First-principles data

1. Zr2CP in P4/mmm: DFT-LDA theoretical bandgap 0.00 eV
2. Nb3WO8 in P2/m: PET-MAD-S 1.6 (machine-learned potential) bulk modulus K 222 GPa
3. O2 V1 in Fm-3m: DFT (PBEsol) density of states within about 0.2 eV of the Fermi energy 0.704 states/eV per atom, mean Fermi speed 1.398 10⁵ m/s, spin polarisation near the Fermi level 100 %, maximum spin magnetic moment on a single atom 1.044 μB
4. Mo1 Se1 Te1 in R3m: SevenNet-0+D3(BJ) (machine-learned potential) modulus of rigidity (Hill average) 18.52 GPa, Young's modulus (Voigt–Reuss–Hill average) 49.76 GPa, single-crystal elastic constant C11 115.4 GPa, single-crystal elastic constant C12 68.00 GPa, single-crystal elastic constant C13 21.34 GPa, single-crystal elastic constant C33 65.72 GPa
5. HfMoN2 in C2/m: r2SCAN meta-GGA E_f -1.24 eV atom⁻¹
6. Cd2 Mg1 S4 Zn1 in P3m1: PET-MAD-S 1.6 (machine-learned potential) bulk modulus K 62 GPa
7. Hf1 N2 W1 in P-6m2, ordered, space group P-6m2, 62% unlike pairs: DFT (PBE) mean atomic volume 11.1 A^3/atom
8. C5 Si4 Ti1 in R3m, -2.4% (11-20) biaxial strain: GFN1-xTB (tight binding) theoretical Eg^dir 0.886 eV